{"formula": "Sc₄Sb₂AsTe", "sg": "P2/m, monoclinic", "xc": "HSE06 hybrid DFT", "density of states within about 0.4 eV of the Fermi level [states/eV per atom]": 0.267}
{"formula": "AgCu₇Sr₂As₄", "sg": "C2/m, monoclinic", "case": "near pair", "xc": "SOGGA11", "density of states within about 0.4 eV of the Fermi level [states/eV per atom]": 0.241}
{"formula": "BiIrY", "sg": "P31m, trigonal", "case": "Hf_Y center, substitution level 1/9", "xc": "r2SCAN meta-GGA", "density of states within about 0.4 eV of the Fermi level [states/eV per atom]": 0.420}
{"formula": "beta-W-type InNb₃", "case": "Re_In center, substitution level 1/8", "xc": "HSE12", "density of states within about 0.4 eV of the Fermi level [states/eV per atom]": 0.805}
{"formula": "Ir₆YGe₃Si", "sg": "P-6m2, hexagonal", "case": "V_Ge⁰ center, supercell size: 33 atoms", "xc": "r2SCAN meta-GGA", "density of states within about 0.4 eV of the Fermi level [states/eV per atom]": 0.419}
{"formula": "Sn₂Ag₂Au₃", "sg": "C2/m, monoclinic", "xc": "N12", "density of states within about 0.4 eV of the Fermi level [states/eV per atom]": 0.313}
{"formula": "SnAuPt₄", "sg": "P2₁/m, monoclinic", "xc": "DFT (PBEsol)", "density of states within about 0.4 eV of the Fermi level [states/eV per atom]": 0.556}
{"formula": "Ni₆LaSi₄", "sg": "P-6m2, hexagonal", "case": "V_Si⁰ center (9-fold site), supercell size: 33 atoms", "xc": "r2SCAN meta-GGA", "density of states within about 0.4 eV of the Fermi level [states/eV per atom]": 0.545}
{"formula": "MoSi2-type PdTi₂", "case": "Zr_Ti center, substitution level 1/18", "xc": "HSE06 hybrid DFT", "density of states within about 0.4 eV of the Fermi level [states/eV per atom]": 0.512}
{"formula": "ordered W₀.₂₅Mo₀.₇₅", "sg": "Pm-3n, cubic", "xc": "HISS", "density of states within about 0.4 eV of the Fermi level [states/eV per atom]": 0.347}
{"formula": "TiCo2Al5", "sg": "I4/mmm", "xc": "vdW-DF2", "density of states within about 0.4 eV of the Fermi level [states/eV per atom]": 0.490}
{"formula": "MnCo2Ge", "sg": "Fm-3m", "case": "Zn substituting for Ge, 1 in 8", "xc": "N12", "density of states within about 0.4 eV of the Fermi level [states/eV per atom]": 0.440, "spin polarisation near the Fermi level [%]": 64.42, "net spin moment of the cell [μB]": 38.02, "largest spin moment on one atom [μB]": 2.928}
{"formula": "Co₂Ir₃Mo", "sg": "P-1, triclinic", "xc": "DFT-LDA", "density of states within about 0.4 eV of the Fermi level [states/eV per atom]": 1.161, "spin polarisation near the Fermi level [%]": -10.76, "largest spin moment on one atom [μB]": 0.692}
{"formula": "Ni₂PtMo", "sg": "I4/mmm, tetragonal", "case": "V_Ni⁰ center, supercell size: 32 atoms", "xc": "optB88-vdW", "density of states within about 0.4 eV of the Fermi level [states/eV per atom]": 0.874}
{"formula": "La₄SbSe₃", "sg": "Pmmm, orthorhombic", "case": "S_Se center (site 2 of 2), substitution level 1/12", "xc": "DFT (PBEsol)", "density of states within about 0.4 eV of the Fermi level [states/eV per atom]": 0.570}
{"formula": "delta′-niobium(III) nitride", "xc": "r2SCAN meta-GGA", "density of states within about 0.4 eV of the Fermi level [states/eV per atom]": 0.188}
{"formula": "A15 PtMo₃", "case": "Fe_Pt center, substitution level 1/8", "xc": "r2SCAN meta-GGA", "density of states within about 0.4 eV of the Fermi level [states/eV per atom]": 0.916, "spin polarisation near the Fermi level [%]": -1.29, "net spin moment of the cell [μB]": 3.528, "largest spin moment on one atom [μB]": 2.880}
{"formula": "PtRh₂Sc₃", "sg": "P4/mmm, tetragonal", "case": "Ti_Sc center (next to 4 Pt and 4 Rh), 3.7% Ti substitution", "xc": "DFT (PBEsol)", "density of states within about 0.4 eV of the Fermi level [states/eV per atom]": 0.593}
{"formula": "YBaB₁₂", "sg": "Fm-3m, cubic", "case": "V_B⁰ center, supercell size: 56 atoms", "xc": "HSE06 hybrid DFT", "density of states within about 0.4 eV of the Fermi level [states/eV per atom]": 0.079}
{"formula": "Ga₃Ir₂Ti₃", "sg": "P-62m, hexagonal", "case": "Ti_Ga⁰ center, supercell size: 24 atoms", "xc": "HSE06 hybrid DFT", "density of states within about 0.4 eV of the Fermi level [states/eV per atom]": 0.414}
{"formula": "Zr₅NO₂", "sg": "C2/c, monoclinic", "xc": "HSE06 hybrid DFT", "density of states within about 0.4 eV of the Fermi level [states/eV per atom]": 0.331}
{"formula": "Ga₂Ba₃Si₄", "sg": "C2/m, monoclinic", "case": "Sn_Ga center, substitution level 1/6", "xc": "HSE06 hybrid DFT", "density of states within about 0.4 eV of the Fermi level [states/eV per atom]": 0.360}
{"formula": "TaSn2PtSe8", "sg": "P3m1", "xc": "optB86b-vdW", "density of states within about 0.4 eV of the Fermi level [states/eV per atom]": 0.229}
{"formula": "Al₅Cu₂NiRu₆", "sg": "P4mm, tetragonal", "case": "Fe_Ru center (site 3 of 6), 16.7% Fe substitution", "xc": "HSE12s", "remark": "doubtful: the cell isn't fully relaxed", "density of states within about 0.4 eV of the Fermi level [states/eV per atom]": 0.335, "spin polarisation near the Fermi level [%]": 1.42, "net spin moment of the cell [μB]": 2.805, "largest spin moment on one atom [μB]": 3.427}
{"formula": "Nb₂Ba₃LiO₉", "sg": "P-3m1, trigonal", "case": "Li_Nb⁰ center, supercell size: 30 atoms", "xc": "r2SCAN+D3(BJ)-ATM", "density of states within about 0.4 eV of the Fermi level [states/eV per atom]": 0.878}
{"formula": "PtNiRh₃Ir₂", "sg": "P-1, triclinic", "xc": "DFT-LDA", "density of states within about 0.4 eV of the Fermi level [states/eV per atom]": 1.373}
{"formula": "Sr6Hg4SnGe3", "sg": "C2", "xc": "DFT-LDA", "density of states within about 0.4 eV of the Fermi level [states/eV per atom]": 0.581}
{"formula": "NbTiSe₄", "sg": "C2/m, monoclinic", "xc": "HSE06 hybrid DFT", "density of states within about 0.4 eV of the Fermi level [states/eV per atom]": 0.297}
{"formula": "In₂Ni₆C", "sg": "P4/mmm, tetragonal", "case": "N_C center, substitution level 1/4", "xc": "HSE12", "density of states within about 0.4 eV of the Fermi level [states/eV per atom]": 0.385}
{"formula": "MoWSi3C5", "sg": "Cm", "xc": "r2SCAN meta-GGA", "density of states within about 0.4 eV of the Fermi level [states/eV per atom]": 0.321, "energy of mixing from W2Si3C5 and Mo2Si3C5 in the Imm2 structure [meV/atom]": 0.355}
{"formula": "ordered Ta₀.₅Nb₀.₅Ru₃", "sg": "I4/mmm, tetragonal", "case": "Pb_Ta center, substitution level 1/4", "xc": "HSEsol", "density of states within about 0.4 eV of the Fermi level [states/eV per atom]": 0.871}
{"formula": "MoPt6Pd", "sg": "P4/mmm", "case": "Au substituting for Pt (next to 4 Pd and 8 Pt), 1 in 24", "xc": "DFT (PBEsol)", "density of states within about 0.4 eV of the Fermi level [states/eV per atom]": 0.967}